When Ru(CH₂CHCHCH₂)(CO)₃(a) → Ru(CH₂CHCHCH)(CO)₃(a) + H(a) on the Ru(0001) surface with a preadsorbed hydrogen density of 10.1 atoms/nm² (cell cross-section 1.59 nm^2) is calculated with r²SCAN+rVV10//rev-vdW-DF2 (remark: the same calculation in rev-vdW-DF2 missed its lab check on clean surfaces' barriers; the search may have missed a lower arrangement of the layer), the transition-state energy relative to the gas-phase reactant is -3.42 eV and the coverage-induced shift of the transition-state energy from its clean-surface value, both relative to the gas phase is 1.16 eV. When the reaction RhCl(PF3)2* → RhCl(PF3)* + PF3* on Rh(111) precovered with 23.5 B per nm² (1.57 nm² cell) is calculated with rev-vdW-DF2 (remark: this method missed its lab check on clean surfaces' barriers; the layer has a lower arrangement that the search missed; the barrier may be far too high, as the path may not begin at the reactant's lowest pose; the surface itself rearranges; the search may have missed a lower arrangement of the layer), the transition-state energy relative to the gas-phase reactant is -3.10 eV. We ran RPBE//rev-vdW-DF2 on the reaction Ir(hfac)(CO)2* → Ir(CO)2* + hfac* on Ir(111) precovered with 5.6 NH per nm² (1.61 nm² cell, hfac: hexafluoroacetylacetonate) (remark: the layer has a lower arrangement that the search missed; the barrier may be too high, as the path starts above the reactants' lowest state; counts from the reactant's rearranged layer; the top may be too high, as its layer is in a higher form than the reactant's; the search may have missed a lower arrangement of the layer) and found that its transition-state energy relative to the gas-phase reactant is 2.03 eV. When the bond-breaking step HCOOH* → COOH* + H* on fluorine-precovered molybdenum (321), 10.8 F nm⁻² (cell cross-section 1.11 nm^2) is calculated with optB88-vdW//rev-vdW-DF2 (remark: the same calculation in rev-vdW-DF2 missed its lab check on clean surfaces' barriers; any barrier to entering the layer is left out), the transition-state energy relative to the gas-phase reactant is 0.05 eV.